Simulation summary

[r2SCAN-D4//ωB97X-D3(BJ)] gas-phase dissociative ionization e⁻ + iPrNH2 → NHiPr + H⁺ + 2 e⁻, parent molecule: isopropylamine: thermochemical threshold energy at 0 K = 17.63 eV